Simulation summary

r²SCAN gives antipolar orthorhombic (Pbca) Hf0.75Zr0.25O2 with uncompensated vacancies on 1.56% of the O sites (stress-free, one quasi-random Hf24Zr8O63 cell) (remark: not checked against measurements) a shortest edge of the pseudocubic cell of 5.016 Å, a middle edge of the pseudocubic cell of 5.063 Å and a longest edge of the pseudocubic cell of 5.239 Å.